Computed values

We ran SevenNet-0 (machine-learned potential) on Sr₂PdZn in R3m and found that its Hill-averaged shear modulus G_H is 3.71 GPa, its Young's modulus (Voigt–Reuss–Hill average) is 10.32 GPa, its second-order elastic constant C11 is 39.02 GPa, its second-order elastic constant C12 is 28.98 GPa, its second-order elastic constant C13 is 5.98 GPa and its second-order elastic constant C33 is 14.24 GPa.
When ordered Ba₀.₅Ca₀.₅MoO₄ in I-4 is calculated with PET-OMAD-S (machine-learned potential), the Hill-averaged shear modulus G_H is 28.70 GPa, the Young's modulus (Voigt–Reuss–Hill average) is 75.54 GPa, the highest zone-center phonon frequency of the computed cell is 878.0 cm⁻¹, the alloy formation enthalpy from the I41/a parent compounds BaMoO₄ and CaMoO₄ is 30.63 meV per atom, the VRH Poisson's ratio is 0.316 and the longitudinal wave velocity of the polycrystalline aggregate is 4.761 km s⁻¹.
When MnCo₃ in I4/mmm is calculated with MEAM (force field), the Hill-averaged shear modulus G_H is 72.01 GPa, the Young's modulus (Voigt–Reuss–Hill average) is 191.7 GPa, the second-order elastic constant C11 is 258.9 GPa, the second-order elastic constant C12 is 152.1 GPa, the second-order elastic constant C13 is 155.6 GPa and the second-order elastic constant C33 is 255.0 GPa.
We ran MACE-MPA-0 (machine-learned potential) on ZrPtGa₂ in Pnma and found that its Hill-averaged shear modulus G_H is 65.42 GPa, its Young's modulus (Voigt–Reuss–Hill average) is 168.9 GPa, its VRH Poisson's ratio is 0.291, its longitudinal wave velocity of the polycrystalline aggregate is 4.614 km s⁻¹, its transverse acoustic velocity v_T in polycrystalline form is 2.505 km s⁻¹ and its elastic-constant Debye temperature T_D is 323.9 K.
We ran PBEsol on GaAlSe₃ in R3c and found that its Hill-averaged shear modulus G_H is 32.71 GPa, its Young's modulus (Voigt–Reuss–Hill average) is 86.30 GPa, its second-order elastic constant C11 is 132.7 GPa, its second-order elastic constant C12 is 63.97 GPa and its second-order elastic constant C13 is 47.28 GPa.
We ran PET-OMAD-S (machine-learned potential) on ordered Hf₀.₂₅Zr₀.₂₅Ti₀.₅CuSi₂ in I4mm and found that its Hill-averaged shear modulus G_H is 80.75 GPa, its Young's modulus (Voigt–Reuss–Hill average) is 200.9 GPa, its highest zone-center phonon frequency of the computed cell is 371.2 cm⁻¹, its alloy formation enthalpy from the P4mm parent compounds ZrTiCu₂Si₄ and HfTiCu₂Si₄ is 0.268 meV per atom, its VRH Poisson's ratio is 0.244 and its longitudinal wave velocity of the polycrystalline aggregate is 6.205 km s⁻¹.
When Au₄In₄Sn₃Bi in Pm is calculated with PET-MAD-S 1.6 (machine-learned potential), the Hill-averaged shear modulus G_H is 7.92 GPa, the Young's modulus (Voigt–Reuss–Hill average) is 22.80 GPa, the highest zone-center phonon frequency of the computed cell is 148.6 cm⁻¹, the VRH Poisson's ratio is 0.440, the longitudinal wave velocity of the polycrystalline aggregate is 2.698 km s⁻¹ and the transverse acoustic velocity v_T in polycrystalline form is 0.886 km s⁻¹.
We ran EAM (force field) on MgNi₂Pd₂Ag₄ in Immm and found that its Hill-averaged shear modulus G_H is 35.24 GPa, its Young's modulus (Voigt–Reuss–Hill average) is 95.77 GPa, its highest zone-center phonon frequency of the computed cell is 320.1 cm⁻¹, its alloy formation enthalpy from the I4/mmm parent compounds MgPd₄Ag₄ and MgNi₄Ag₄ is 2.714 meV per atom, its VRH Poisson's ratio is 0.359 and its longitudinal wave velocity of the polycrystalline aggregate is 4.190 km s⁻¹.
We ran rev-vdW-DF2 on SnGe2SSe5 in Cm and found that its Hill-averaged shear modulus G_H is 19.16 GPa, its Young's modulus (Voigt–Reuss–Hill average) is 48.70 GPa, its highest zone-center phonon frequency of the computed cell is 297.8 cm⁻¹, its alloy formation enthalpy from the P31m parent compounds Sn₃SSe₅ and Ge₃SSe₅ is 11.45 meV per atom and its VRH Poisson's ratio is 0.271.
We ran PET-OMat-S (machine-learned potential) on ordered In₀.₂₅Al₀.₇₅As in Pmm2 and found that its Hill-averaged shear modulus G_H is 35.38 GPa, its Young's modulus (Voigt–Reuss–Hill average) is 89.21 GPa, its VRH Poisson's ratio is 0.261, its theoretical Vickers hardness (H_v, empirical model) is 5.343 GPa, its longitudinal wave velocity of the polycrystalline aggregate is 5.143 km s⁻¹ and its transverse acoustic velocity v_T in polycrystalline form is 2.926 km s⁻¹.
We ran PET-OMat-S (machine-learned potential) on NaCl-type YSb and found that its Hill-averaged shear modulus G_H is 31.20 GPa, its Young's modulus (Voigt–Reuss–Hill average) is 79.73 GPa, its second-order elastic constant C11 is 138.8 GPa, its second-order elastic constant C12 is 20.30 GPa, its second-order elastic constant C44 is 19.69 GPa and its VRH Poisson's ratio is 0.278.
When Co₃SiGe₂ in P-3m1 is calculated with PET-OMat-S (machine-learned potential), the Hill-averaged shear modulus G_H is 22.38 GPa, the Young's modulus (Voigt–Reuss–Hill average) is 64.15 GPa, the highest zone-center phonon frequency of the computed cell is 269.4 cm⁻¹, the alloy formation enthalpy from the Pm-3m parent compounds CoSi and CoGe is 26.42 meV per atom, the VRH Poisson's ratio is 0.433 and the longitudinal wave velocity of the polycrystalline aggregate is 4.838 km s⁻¹.
We ran MACE-MPA-0 (machine-learned potential) on Pb5CdSe6 in C2/m and found that its Hill-averaged shear modulus G_H is 19.45 GPa, its Young's modulus (Voigt–Reuss–Hill average) is 50.70 GPa, its VRH Poisson's ratio is 0.303, its longitudinal wave velocity of the polycrystalline aggregate is 2.987 km s⁻¹, its transverse acoustic velocity v_T in polycrystalline form is 1.587 km s⁻¹ and its elastic-constant Debye temperature T_D is 171.7 K.
We ran SevenNet-0 (machine-learned potential) on Ga5Al2Sb7 in I-4m2 and found that its Hill-averaged shear modulus G_H is 16.52 GPa, its Young's modulus (Voigt–Reuss–Hill average) is 43.98 GPa, its second-order elastic constant C11 is 66.95 GPa, its second-order elastic constant C12 is 28.89 GPa, its second-order elastic constant C13 is 34.48 GPa and its second-order elastic constant C33 is 61.35 GPa.
We ran PET-OMAD-S (machine-learned potential) on Zr₂TiVN₄ in R3m and found that its Hill-averaged shear modulus G_H is 139.0 GPa, its Young's modulus (Voigt–Reuss–Hill average) is 353.1 GPa, its second-order elastic constant C11 is 422.3 GPa, its second-order elastic constant C12 is 151.2 GPa, its second-order elastic constant C13 is 189.7 GPa and its second-order elastic constant C33 is 395.7 GPa.
We ran PET-OMat-S+D3(BJ) (machine-learned potential) on ordered W₀.₄Mo₀.₆S₀.₈Se₁.₂ in Cm and found that its Hill-averaged shear modulus G_H is 35.16 GPa, its Young's modulus (Voigt–Reuss–Hill average) is 87.09 GPa and its VRH Poisson's ratio is 0.238.
We ran PET-OMat-S+D3(BJ) (machine-learned potential) on SrCaNI in R-3m and found that its Hill-averaged shear modulus G_H is 30.09 GPa, its Young's modulus (Voigt–Reuss–Hill average) is 75.16 GPa, its second-order elastic constant C11 is 98.10 GPa, its second-order elastic constant C12 is 33.61 GPa, its second-order elastic constant C13 is 24.00 GPa and its second-order elastic constant C33 is 90.58 GPa.
We ran PBEsol on ordered CsKTe₀.₇₅Se₀.₂₅ in I4mm and found that its Hill-averaged shear modulus G_H is 5.67 GPa, its Young's modulus (Voigt–Reuss–Hill average) is 14.98 GPa, its highest zone-center phonon frequency of the computed cell is 147.7 cm⁻¹, its alloy formation enthalpy from the P4/nmm parent compounds CsKSe and CsKTe is 5.396 meV per atom, its VRH Poisson's ratio is 0.321 and its longitudinal wave velocity of the polycrystalline aggregate is 2.430 km s⁻¹.
We ran PET-OMat-S (machine-learned potential) on NiCuTe in P4/nmm and found that its Hill-averaged shear modulus G_H is 30.18 GPa, its Young's modulus (Voigt–Reuss–Hill average) is 82.01 GPa, its second-order elastic constant C11 is 139.0 GPa, its second-order elastic constant C12 is 58.57 GPa, its second-order elastic constant C13 is 79.24 GPa and its second-order elastic constant C33 is 169.0 GPa.
When Y3NiZn2Al3 in P-62m is calculated with SevenNet-0 (machine-learned potential), the Hill-averaged shear modulus G_H is 22.23 GPa, the Young's modulus (Voigt–Reuss–Hill average) is 60.84 GPa, the second-order elastic constant C11 is 110.2 GPa, the second-order elastic constant C12 is 62.39 GPa, the second-order elastic constant C13 is 65.74 GPa and the second-order elastic constant C33 is 89.54 GPa.
We ran PET-OMat-S (machine-learned potential) on Nb4Pd3PtGe4 in Pm and found that its Hill-averaged shear modulus G_H is 67.82 GPa, its Young's modulus (Voigt–Reuss–Hill average) is 180.9 GPa, its highest zone-center phonon frequency of the computed cell is 260.1 cm⁻¹, its alloy formation enthalpy from the Pnma parent compounds NbPtGe and NbPdGe is -1.761 meV per atom, its VRH Poisson's ratio is 0.334 and its longitudinal wave velocity of the polycrystalline aggregate is 5.197 km s⁻¹.
We ran PET-OMat-S (machine-learned potential) on ScCr₃W₂ in Cm and found that its Hill-averaged shear modulus G_H is 64.12 GPa, its Young's modulus (Voigt–Reuss–Hill average) is 172.7 GPa, its highest zone-center phonon frequency of the computed cell is 318.2 cm⁻¹, its alloy formation enthalpy from the C2/m parent compounds ScCr₅ and ScW₅ is 48.71 meV per atom, its VRH Poisson's ratio is 0.347 and its longitudinal wave velocity of the polycrystalline aggregate is 5.017 km s⁻¹.
We ran PET-OMat-S (machine-learned potential) on CaRhZn₂ in Cmcm (remark: doubtful: the cell is unstable against strain in DFT) and found that its Hill-averaged shear modulus G_H is 21.59 GPa, its Young's modulus (Voigt–Reuss–Hill average) is 55.45 GPa, its VRH Poisson's ratio is 0.284, its longitudinal wave velocity of the polycrystalline aggregate is 3.487 km s⁻¹, its transverse acoustic velocity v_T in polycrystalline form is 1.914 km s⁻¹ and its elastic-constant Debye temperature T_D is 236.9 K.
We ran MACE-MPA-0+D3(BJ) (machine-learned potential) on Li2BeGeSe4 in I-4 and found that its Hill-averaged shear modulus G_H is 18.92 GPa, its Young's modulus (Voigt–Reuss–Hill average) is 49.88 GPa, its second-order elastic constant C11 is 68.42 GPa, its second-order elastic constant C12 is 27.78 GPa, its second-order elastic constant C13 is 41.46 GPa and its second-order elastic constant C33 is 52.77 GPa.